First-principles data

| Crystal | Symmetry | System | Theory | Result | lab value |
|---|---|---|---|---|---|
| Al₂ZnSnN₄ | #6 | same cell size and shape as Sc₂ZnSnN₄ | PET-OMAD-S (machine-learned potential) | shear modulus (Hill average) 72.12 GPa; Young's modulus (Hill average) 168.0 GPa; Poisson's ratio (Hill average) 0.165; longitudinal speed of sound in a polycrystal 6.368 km/s; transverse speed of sound in a polycrystal 4.033 km/s; elastic Debye temperature 551.1 K | - |
| PtAu₄Cu₃ | #47 | - | EAM (force field) | shear modulus (Hill average) 41.30 GPa; Young's modulus (Hill average) 113.6 GPa; Poisson's ratio (Hill average) 0.376; longitudinal speed of sound in a polycrystal 3.535 km/s; transverse speed of sound in a polycrystal 1.578 km/s; elastic Debye temperature 216.4 K | - |
| K₂Na₂PoS | #129 | - | PBEsol | shear modulus (Hill average) 9.54 GPa; Young's modulus (Hill average) 24.61 GPa; elastic constant C11 35.01 GPa; elastic constant C12 5.46 GPa; elastic constant C13 15.69 GPa | - |
| Rb₂AsGeH | #11 | - | PET-MAD-S 1.6 (machine-learned potential) | shear modulus (Hill average) 14.64 GPa; Young's modulus (Hill average) 36.09 GPa; Poisson's ratio (Hill average) 0.233; longitudinal speed of sound in a polycrystal 3.353 km/s; transverse speed of sound in a polycrystal 1.979 km/s; elastic Debye temperature 214.0 K | - |
| Rb2Sb2TeSe3 | P1 | - | r2SCAN | shear modulus (Hill average) 5.48 GPa; Young's modulus (Hill average) 14.33 GPa; Poisson's ratio (Hill average) 0.308; longitudinal speed of sound in a polycrystal 2.184 km/s; transverse speed of sound in a polycrystal 1.150 km/s | - |
| Sc₂InS | #160 | - | MACE-MPA-0 (machine-learned potential) | shear modulus (Hill average) 37.17 GPa; Young's modulus (Hill average) 94.05 GPa; elastic constant C11 108.1 GPa; elastic constant C12 44.89 GPa; elastic constant C13 43.82 GPa; elastic constant C33 119.9 GPa | - |
| V2Fe3Co | P63/mmc | - | MACE-MPA-0 (machine-learned potential) | shear modulus (Hill average) 62.31 GPa; Young's modulus (Hill average) 162.3 GPa; elastic constant C11 229.6 GPa; elastic constant C12 79.21 GPa; elastic constant C13 90.66 GPa; elastic constant C33 255.1 GPa | - |
| Nb | #223 | - | SevenNet-l3i5 (machine-learned potential) | shear modulus (Hill average) 14.40 GPa; Young's modulus (Hill average) 41.92 GPa; elastic constant C11 169.9 GPa; elastic constant C12 152.2 GPa; elastic constant C44 19.93 GPa; Poisson's ratio (Hill average) 0.456 | Nb (bcc, Im-3m): shear modulus 37.5 GPa (polycrystal, 298 K), Young's modulus 103 GPa (298 K), Poisson's ratio 0.38 (293 K) |
| Ba₂Sc₂O₅ | #123 | 20 GPa | PBEsol | shear modulus (Hill average) 66.36 GPa; Young's modulus (Hill average) 178.7 GPa; elastic constant C11 304.1 GPa; elastic constant C12 221.7 GPa; elastic constant C13 135.1 GPa | - |
| AgBC₄N₄ | #215 | - | r2SCAN | shear modulus (Hill average) 2.59 GPa; Young's modulus (Hill average) 7.60 GPa; elastic constant C11 38.08 GPa; elastic constant C12 35.74 GPa; elastic constant C44 4.39 GPa | - |
| TaRuFeAl | #216 | - | N12 | shear modulus (Hill average) 148.6 GPa; Young's modulus (Hill average) 371.8 GPa; elastic constant C11 456.0 GPa; elastic constant C12 145.7 GPa; elastic constant C44 144.3 GPa | - |
| Ba₂AsBr | #166 | - | SevenNet-l3i5 (machine-learned potential) | shear modulus (Hill average) 8.42 GPa; Young's modulus (Hill average) 21.81 GPa; elastic constant C11 49.63 GPa; elastic constant C12 18.17 GPa; elastic constant C13 16.61 GPa; elastic constant C33 12.67 GPa | - |
| SrYF₅ | #15 | - | PET-MAD-S 1.6 (machine-learned potential) | shear modulus (Hill average) 31.19 GPa; Young's modulus (Hill average) 83.06 GPa; Poisson's ratio (Hill average) 0.332; longitudinal speed of sound in a polycrystal 5.116 km/s; transverse speed of sound in a polycrystal 2.567 km/s; elastic Debye temperature 359.0 K | - |
| Co6Ag2FeNi | Amm2 | - | PET-OMat-S (machine-learned potential) | shear modulus (Hill average) 39.57 GPa; Young's modulus (Hill average) 104.4 GPa; Poisson's ratio (Hill average) 0.319; longitudinal speed of sound in a polycrystal 4.060 km/s; transverse speed of sound in a polycrystal 2.094 km/s; elastic Debye temperature 300.1 K | - |
| Sn₄GeSi₃ | #156 | - | MACE-MPA-0 (machine-learned potential) | shear modulus (Hill average) 21.91 GPa; Young's modulus (Hill average) 57.94 GPa; elastic constant C11 68.42 GPa; elastic constant C12 34.49 GPa; elastic constant C13 45.65 GPa; elastic constant C33 128.9 GPa | - |
| CsPdO₆Cl | #149 | - | PBEsol | shear modulus (Hill average) 27.04 GPa; Young's modulus (Hill average) 70.83 GPa; elastic constant C11 164.7 GPa; elastic constant C12 73.15 GPa; elastic constant C13 20.08 GPa | - |
| Ba₄RhAg₃ | #166 | - | PET-MAD-S 1.6 (machine-learned potential) | shear modulus (Hill average) 10.77 GPa; Young's modulus (Hill average) 29.17 GPa; elastic constant C11 42.76 GPa; elastic constant C12 27.69 GPa; elastic constant C13 26.43 GPa; elastic constant C33 53.98 GPa | - |
| HgZn3Se4 | P-4m2 | - | PET-OMat-S (machine-learned potential) | shear modulus (Hill average) 23.27 GPa; Young's modulus (Hill average) 60.74 GPa; elastic constant C11 87.74 GPa; elastic constant C12 24.73 GPa; elastic constant C13 42.67 GPa; elastic constant C33 72.12 GPa | - |
| GaAl₂As₃ | #156 | - | PBEsol | shear modulus (Hill average) 40.68 GPa; Young's modulus (Hill average) 102.6 GPa; Poisson's ratio (Hill average) 0.261; Vickers hardness (empirical estimate) 6.142 GPa; longitudinal speed of sound in a polycrystal 5.458 km/s | - |
| K₅PtAuO₂ | #123 | - | r2SCAN | shear modulus (Hill average) 13.53 GPa; Young's modulus (Hill average) 34.54 GPa; elastic constant C11 53.11 GPa; elastic constant C12 6.10 GPa; elastic constant C13 9.30 GPa; elastic constant C33 81.16 GPa | - |
| Cd₂Be₃O₅ | #119 | - | MACE-MPA-0 (machine-learned potential) | shear modulus (Hill average) 60.01 GPa; Young's modulus (Hill average) 158.6 GPa; elastic constant C11 248.2 GPa; elastic constant C12 50.42 GPa; elastic constant C13 124.1 GPa; elastic constant C33 263.5 GPa | - |
| Nb₃W₂Mo₄ | #164 | - | MACE-MPA-0 (machine-learned potential) | shear modulus (Hill average) 109.0 GPa; Young's modulus (Hill average) 292.2 GPa; elastic constant C11 446.4 GPa; elastic constant C12 223.5 GPa; elastic constant C13 252.2 GPa; elastic constant C33 400.4 GPa | - |
| MnFeCo₂Pd₄ | #25 | - | SevenNet-0 (machine-learned potential) | shear modulus (Hill average) 42.41 GPa; Young's modulus (Hill average) 113.6 GPa; Poisson's ratio (Hill average) 0.339; longitudinal speed of sound in a polycrystal 4.238 km/s; transverse speed of sound in a polycrystal 2.090 km/s; elastic Debye temperature 289.9 K | - |
| CrPd₁₂Sn₃ | #123 | - | SevenNet-l3i5 (machine-learned potential) | shear modulus (Hill average) 47.44 GPa; Young's modulus (Hill average) 128.9 GPa; elastic constant C11 196.1 GPa; elastic constant C12 130.7 GPa; elastic constant C13 131.6 GPa; elastic constant C33 191.8 GPa | - |